Formula; Space group; Theory; Result
Sr2PdCu4Sb3; P-4m2; r2SCAN; "bare Drude plasma energy 3.55 eV; lowest bare plasma energy over all polarisations 1.95 eV; lowest volume plasmon energy E_p 13.00 eV; solar absorptivity of the opaque material 52 %; light transmittance τ_v of a 10 nm layer 32 %; spectral extent of optical hyperbolicity 0.00 eV"
Ti4C3N; Pm-3m; r2SCAN; "real part of the dielectric constant at a wavelength of 633 nm 7.4; imaginary part of the relative permittivity at 633 nm 12"